Computed values

1. beta-silicon nitride (P6_3/m), Au_{Si} defect, N↑ − N↓ equivalent to 1 μB at q = -2 and 0 μB at q = -3: HISS (remark: this method missed its lab check) transition level above valence band (-2/-3) 4.05 eV, transition level below conduction band (-2/-3) 2.58 eV
2. zinc-blende AlAs (F-43m), Zr on Al's site: r2SCAN with HSE06 band edges + a polaron self-interaction correction (remark: less sure for a partly filled d or f shell; this method missed its lab check) transition level above valence band (+1/0) 1.45 eV, transition level below conduction band (+1/0) 0.64 eV